HNMe2 adsorbed on bare zinc-blende ZnS(110), adsorbed without dissociation, 0.82/nm² by r2SCAN+rVV10 → net Bader charge of the adsorbate 0.11 e, vacuum-level change caused by the adsorbate -0.77 eV
amorphous In-Ga-Zn oxide (In:Ga:Zn = 4:1:1), O atom (bonded to 3 In; to 3 In and 1 Ga without the defect; 2.87 Å from the defect) at an O vacancy with one H 4.2 Å away (charge -1; as H on metal; the missing O was bonded to 1 In and 2 Ga; the metals nearest to the vacant site are Zn at 1.7 Å, In at 1.8 Å, In at 2.3 Å, In at 2.4 Å and Ga at 3.5 Å) by LAK on r2SCAN geometries (remark: such values missed their lab check; a learned potential made the glass; metals trap two of the electrons, and in HSE06 such forms are almost never as stable as charge +1; the sign means little, as η is near 1) → oxygen-17 quadrupolar coupling C_Q 2.83 MHz
P segregant at the coincidence interface between Mo(110) and β-Si3N4(0001), one solute atom per 1.05 nm², with Si3N4 strained 3.6% and 1.5% to fit a 15:2 surface-cell match at 19.5° rotation by r2SCAN (remark: this method missed its lab check; an idealized interface, with no sites tried inside the Si3N4; the fracture surfaces are metastable; may not be fully relaxed; the parted face has a broken bond, near which the guest sits; includes a transfer of charge that parted faces wouldn't have) → free-surface minus interface segregation energy per solute atom (Rice-Wang, negative = embrittling), with the solute on the Si3N4 fracture surface 0.61 eV
anatase TiO2 (I41/amd) with Ta on 6.25% of the Ti sites (1.8×10²¹ cm⁻³), periodic array of neutral dopants, at the undoped r2SCAN lattice, no spin-orbit coupling by HSE06 on r2SCAN geometries (remark: this method missed its lab check) → theoretical doped-minus-undoped band gap difference using the host-like band edges -0.008 eV